## ordered LiBa$_{0.5}$Sr$_{0.5}$As in P$\bar{3}$m1
DFT-r2SCAN results
density: 4.232 g/cc
average nearest-neighbor distance: 2.873 Å
cell length a: 4.558 Å
lattice parameter c: 8.477 Å
mean bond length between the As site and its 3 nearest neighbours: 2.633 Å

## ordered Ba$_{0.5}$Sr$_{0.5}$ScSe$_3$ in Cm
DFT-r2SCAN results
density: 4.410 g/cc
average nearest-neighbor distance: 2.658 Å
cell length a: 14.45 Å
lattice parameter b: 5.446 Å
lattice parameter c: 7.814 Å
∠(a, c) of the conventional cell: 105.0 degrees

## B$_2$NSb in R3m
DFT-r2SCAN results
density: 5.363 g/cc
average nearest-neighbor distance: 1.788 Å
cell length a: 3.282 Å
lattice parameter c: 31.35 Å
mean bond length between the N site and its 4 nearest neighbours: 1.844 Å

## ordered KAuSe$_{0.5}$Te$_{0.25}$S$_{0.25}$ in Imm2
DFT-HSE06 results
density: 5.401 g/cc
average nearest-neighbor distance: 2.722 Å
cell length a: 6.634 Å
lattice parameter b: 14.51 Å
lattice parameter c: 8.061 Å
mean radius of the first coordination shell around the potassium site: 3.728 Å

## In$_2$Ga$_2$BNP$_4$ in Cm
DFT-HSE06 results
density: 4.728 g/cc
average nearest-neighbor distance: 2.110 Å
cell length a: 12.12 Å
lattice parameter b: 3.705 Å
lattice parameter c: 9.266 Å
∠(a, c) of the conventional cell: 119.1 degrees

## NaKZnS2 in P3m1
DFT-HSE06 results
density: 2.593 g/cc
average nearest-neighbor distance: 2.643 Å
cell length a: 4.736 Å
lattice parameter c: 6.317 Å
mean bond length between the K site and its 7 nearest neighbours: 3.035 Å

## Cu3Au-type MnPt$_3$
DFT-r2SCAN results
density: 17.80 g/cc
average nearest-neighbor distance: 2.764 Å
cell length a: 3.909 Å
mean bond length between the Pt site and its 12 nearest neighbours: 2.764 Å
measured: a = 3.9 Å (cP4)

## Cu$_3$Zn$_2$Al in Cmmm
DFT-r2SCAN results
density: 7.672 g/cc
average nearest-neighbor distance: 2.534 Å
cell length a: 4.148 Å
lattice parameter b: 12.44 Å
mean radius of the first coordination shell around the copper site: 2.615 Å